Simulation summary

Calculations on GdYNb2O8 [I-4m2] with N12-SX (remark: doubtful: it includes the strain energy of another functional's geometry) yield an energy of mixing from GdNbO4 and YNbO4 in the I41/amd structure of 1.062 meV/atom.